DFT-PBEsol predicts that Nb3Cu (Cmmm) (remark: without LO-TO splitting) has a top zone-centre optical mode of 232 cm⁻¹.

SevenNet-0 (machine-learned potential) predicts that TiTaCr4 (F-43m) (remark: without LO-TO splitting) has a top zone-centre optical mode of 349 cm⁻¹.

SevenNet-0 (machine-learned potential) predicts that Dy4SnSiS2 (I-4m2) (remark: without LO-TO splitting) has a top zone-centre optical mode of 269 cm⁻¹.

r2SCAN+D3(BJ) gives CH3N3O2S (P-1) (at 0.5 GPa) (remark: without LO-TO splitting) a top zone-centre optical mode of 3184 cm⁻¹.